Computed values

formula & symmetry & functional & remark & result \\
\hline
CdSiTe3 & P42/mnm & HSE06 with spin-orbit coupling & - & Rashba-like share of the spin pattern at the bottom of the conduction band (HSE06 hybrid functional) 0.00 %; valence-band-edge valley splitting calculated with HSE06 0.000 meV; HSE06+SOC band gap indirectness (E_dir − Eg) 0.03 eV \\
rhombohedral YRhZrRuTe2 & R3m & GGA-PBEsol & - & theoretical Eg 0.79 eV \\
rhombohedral Ti2AgC(0001) slab & R-3m & r²SCAN & on the first side of (0001), next to Ag & kinetic barrier to dissociation of surface-bound H2O with the r2SCAN meta-GGA 1.57 eV; r2SCAN E_act for surface dissociation of H2O (gas-phase initial state) 1.29 eV; H2O dissociation TS energy (r2SCAN) 1.29 eV \\
rhombohedral NdWN3 & R3c & MS2 & 4f moments left out & net spin moment 0.00 μB per atom \\
orthorhombic Zr(BH4)2F2 & Fmm2 & HSE06 & - & theoretical Eg 5.97 eV \\
tetragonal Fe2Ti2TeSe & P-4m2 & r2SCAN+rVV10 & - & shear modulus G 85 GPa; elastic modulus (E) 218 GPa \\
gamma-Cu5Zn8(1 1 0) slab & - & r²SCAN & - & H2O adsorption energy ΔE_ads in the molecular state from r2SCAN -0.40 eV \\
monoclinic Li4Sr2YAlSiN6 & Cm & DD-RSH-CAM with spin-orbit coupling & - & theoretical Eg 3.83 eV \\